Computed values

Q: What does rev-vdW-DF2 give for Ge_Pb (site 1 of 3) in Mg1 Pb3 S6 Sn2 (P3m1, No. 156) (1 in 9) (remark: doubtful: it includes the strain energy of another functional's geometry)?
A: The substitution energy is 0.8 eV.

Task: estimate the vdW-DF-cx result for Tl_Ga in Ba1 Ca1 Ga2 Zn2 (P-3m1, No. 164) (1 in 8) (remark: doubtful: it includes the strain energy of another functional's geometry).
Answer: substitution energy 0.3 eV

Q: What does DFT-PBEsol give for the (100) face of Ca1 La2 Mg5 (I4/mmm, No. 139) (9.9 Å film) (remark: doubtful: the cells may differ in a second way, such as a distortion that only some of them made, so their differences needn't come from the stated change)?
A: The specific surface energy is 0.8 J m-2.

Task: estimate the DFT-HSE06 result for the (110) surface of LaSc5Rh4 (P4/mmm) (9.1 Å film).
Answer: theoretical energy band gap 0.0 eV

Task: estimate the DFT-PBEsol result for P_Te in Cu3 Mo1 Te4 (P-43m, No. 215) (1 in 16).
Answer: DOS near EF (about ±0.4 eV) 0.596 states/eV per atom

Task: estimate the MACE-MPA-0 (machine-learned potential) result for C2 Mo1 Ta1 V1 (R3m, No. 160).
Answer: formation energy -0.4 eV atom⁻¹

Task: estimate the PET-OMat-S (machine-learned potential) result for neutral V_La in Ca1 Ir1 La1 (Pnma, No. 62) (24-atom cell, from the pure elements).
Answer: formation enthalpy 2.1 eV

Task: estimate the DFT-HSE06 result for Ni2 Si3 V1 (P-4m2, No. 115).
Answer: DOS near EF (about ±0.4 eV) 0.429 states/eV per atom

Q: What does DFT-PBEsol give for a (110) film of O7 Si2 Yb2 (about 11 Å thick, with Se for the outermost O) (remark: 4f levels left out)?
A: The electron affinity is 3.3 eV.

Q: What does DFT-HSE06 give for Cu2 Mn1 Rh5 (I4/mmm, No. 139)?
A: The magnetic moment per atom is 0.4 μB per atom.

Task: estimate the HSEsol result for the (100) face of As2 Ca1 Fe1 Ni1 (I-4m2, No. 119) (7.9 Å film) (remark: not the ground state).
Answer: magnetic moment per atom 0.6 μB per atom

Q: What does DFT-PBEsol give for NiAu2 (I4/mmm)?
A: The DOS near EF (about ±0.4 eV) is 1.176 states/eV per atom.

Q: What does WC give for Ge3 Sc4 Si1 Ti4 (I4mm, No. 107) (remark: doubtful: it includes the strain energy of another functional's geometry)?
A: The E_mix (ref. ScTiSi and ScTiGe, both P4/nmm) is -0.253 meV per atom.

Task: estimate the DFT-HSE06 result for the (010) face of F6 Sr1 Zn2 (C2/m, No. 12) (4.0 Å film).
Answer: mean NN distance 1.996 Å, geometric slab thickness excluding atomic radii 2.965 Å and smallest interatomic separation 1.894 Å

Task: estimate the DFT-PBEsol result for Cd_Li in Be1 Li1 Sb1 (Cmc2_1, No. 36) (1 in 8).
Answer: substitution energy 2.4 eV

Q: What does DFT-r2SCAN give for neutral Al_i in Al3 In4 P7 (R3m, No. 160) (42-atom cell) (remark: doubtful)?
A: The theoretical max. energy gap near EF is 0.398 eV.

Q: What does DFT-PBEsol give for Cs1 Na2 S4 Ta1 (I-42m, No. 121)?
A: The C44 is 6.01 GPa, the ν (Hill average) is 0.337, the aggregate compressional wave velocity VP is 3.072 km s⁻¹, the vt (polycrystal) is 1.523 km s⁻¹ and the Debye characteristic temperature from elastic data is 166.2 K.

Task: estimate the DFT-r2SCAN result for neutral Fe_Mn in Fe2 Mn1 Ni2 Pt1 (P4mm, No. 99) (54-atom cell, from the pure elements) (remark: not the ground state).
Answer: formation enthalpy 0.5 eV

Task: estimate the r2SCAN+D3(BJ) result for Mo2 S2 Se1 Te5 W2 (Cm, No. 8).
Answer: V/N 23 Å3/atom

Q: What does DFT-r2SCAN give for P_As (site 2 of 3) in As4 Co3 La2 Mn1 (P-4m2, No. 115) (1 in 16) (remark: not the ground state; doubtful: the cells may differ in a second way, such as a distortion that only some of them made, so their differences needn't come from the stated change)?
A: The DOS near EF (about ±0.4 eV) is 0.461 states/eV per atom, the spin polarization P close to the Fermi level is -20.79 % and the largest atomic spin magnetic moment is 3.998 μB.

Task: estimate the DFT-r2SCAN result for the (001) face of Cu1 Se1 Te1 (P2_13, No. 198) (6.3 Å film).
Answer: DOS near EF (about ±0.2 eV) 0.796 states/eV per atom

Task: estimate the HISS result for Na_Sn in LiNbO3-type ZnSnO3 (R3c, No. 161) (25% Na) (remark: doubtful: the cell isn't fully relaxed).
Answer: theoretical max. energy gap near EF 1.468 eV, theoretical electronic gap between occupied and empty levels 0.000 eV, M_tot per cell 3 μB and largest atomic spin magnetic moment 0.629 μB
Experimentally, undoped ZnSnO3 (R3c) has a band gap of 3.4 eV.

Task: estimate the DFT-r2SCAN result for Mg1 Ni4 Ti1 (F-43m, No. 216).
Answer: DOS near EF (about ±0.4 eV) 0.792 states/eV per atom

Task: estimate the DFT-PBEsol result for the (100) face of As1 S1 Th1 (P4/nmm, No. 129) (4.0 Å film).
Answer: specific surface energy 1.0 J m-2